Computed values

According to DFT (LDA), a sheet of CdCl2-type CdBr2 (R-3m) (2 layers) has a cleavage energy of 0.12 J/m^2. Experiment gives SnSe (Pnma) a work function of 3.9 eV. At the DFT-PBE level, rock-salt tin(II) selenide (110) (6.3 Å slab) shows a vacuum work function of 4.12 eV. According to DFT-PBEsol, the (010) surface of Ge4S2SeTe (Cm) (7.9 Å film) has a specific surface energy of 0.29 J/m^2. According to PET-OMAD-S (machine-learned potential), a neutral Si-on-Ge antisite (site 1 of 3) in Si2CGe (P3m1) (36-atom cell, from the pure elements) has an E$_f$ of -0.24 eV.